Computed values

| Formula | Symmetry | System | Theory | Result |
|---|---|---|---|---|
| MgCd2HgS4 | I-42m | +1.6% uniaxial strain along [100], other dimensions held | revTPSS | threshold energy for strong absorption (10 per micrometer) 2.708 eV; R at 589 nm 21.03 %; optical constant n at 589 nm 2.664; extinction coefficient k at 589 nm 0.264; optical constant n at 193 nm 2.116; extinction coefficient k at 193 nm 1.579 |
| Nb2Pt2Se5Te3 | P3m1, no. 156 | - | rVV10 | lowest optical phonon frequency at Γ (imaginary shown as negative) 17.79 cm-1 |
| MgAl | C2/m | - | vdW-DF-cx | atomic volume 19.7 A^3/atom |
| Sc6FeZn5 | Immm, no. 71 | - | PET-OMat-S (machine-learned potential) | ΔH_f -0.34 eV/atom |
| Sn2Zn3Se3Te2 | R-3m, no. 166 | - | PET-MAD-S 1.6 (machine-learned potential) | lowest optical phonon frequency at Γ (imaginary shown as negative) -31.67 cm-1 |
| BeAl2SiN4 | I-42m, no. 121 | - | DFT-r2SCAN | modulus of rigidity (Hill average) 149.6 GPa; polycrystalline Young's modulus (Hill) 365.9 GPa; elastic constant C11 333.5 GPa; elastic constant C12 155.5 GPa; elastic constant C13 161.3 GPa |
| CrIr2Co | Pmmn, no. 59 | - | DFT-r2SCAN | DOS near E_F (about ±0.2 eV) 0.892 states/eV per atom |
| BaAl2O4 | P6322 | +2.4% biaxial strain in the (0001) plane, other dimensions held | MACE-MPA-0 (machine-learned potential) | energy relative to the unstrained structure 10.63 meV atom⁻¹; mean in-plane normal stress in the tension-positive convention 4.350 GPa |
| Co2Pt5Ni3 | C2/m, no. 12 | - | DFT-PBEsol | ΔH_f -0.09 eV/atom |
| Cu5In2 | Cccm | - | DFT-r2SCAN | ΔH_f -0.01 eV/atom |
| Ir2NiSn | P4/mmm, no. 123 | - | DFT-PBEsol | ΔH_f -0.04 eV/atom |
| Mg3ZnS4 | P-43m | - | DFT-HSE06 | calculated direct band gap 4.094 eV; directional harmonic mean hole mass ⟨1/m_h*⟩⁻¹ 0.604 m₀ |
| HfReSe3Te | Pm, no. 6 | - | MS-B86bl | DOS near E_F (about ±0.4 eV) 0.589 states/eV per atom |
| HfCuGeSi | P4/nmm | - | DFT-r2SCAN | DOS near E_F (about ±0.2 eV) 0.371 states/eV per atom |
| La4SnSe3 | I4/mmm, no. 139 | -2.25% uniaxial strain parallel to [110] | DFT-PBEsol | DOS near E_F (about ±0.2 eV) 0.444 states/eV per atom; energy relative to the unstrained structure 3.069 meV atom⁻¹; uniaxial stress σ (positive in tension) -1.494 GPa |
| Sn3Ge2Si7 | P3m1, no. 156 | - | HISS+SOC | calculated bandgap energy 0.88 eV |
| LuTiZr6 | P-6m2, no. 187 | - | MACE-MPA-0 (machine-learned potential) | lowest optical phonon frequency at Γ (imaginary shown as negative) 58.21 cm-1 |
| YPd2Zn | Pmma, no. 51 | - | SevenNet-0 (machine-learned potential) | lowest optical phonon frequency at Γ (imaginary shown as negative) 23.43 cm-1 |
| Mn2Cl2BrI | R3m | - | rev-vdW-DF2 | directional harmonic mean hole mass ⟨1/m_h*⟩⁻¹ 0.667 m₀; max. atomic spin moment m_s 4.430 μB |
| InGaMgS4 | R3m | - | DFT-PBEsol | lowest optical phonon frequency at Γ (imaginary shown as negative) 51.71 cm-1 |
| Cd2LuSbO6 | C2/m, no. 12 | - | PBEsol+D3 | atomic volume 12.5 A^3/atom |
| V2MoO6 | P-31m, no. 162 | - | DFT-r2SCAN | DOS near E_F (about ±0.2 eV) 0.270 states/eV per atom; degree of spin polarisation around E_F 100 % |
| LuInSn2 | P4/nmm, no. 129 | +4.5% shear deformation between [110] and [001] | DFT-r2SCAN | DOS near E_F (about ±0.2 eV) 0.433 states/eV per atom; energy relative to the unstrained structure 2.199 meV atom⁻¹; shearing stress 0.307 GPa |
| Ti5Ta4Ir | P4/mmm, no. 123 | - | MACE-MPA-0 (machine-learned potential) | ΔH_f -0.13 eV/atom |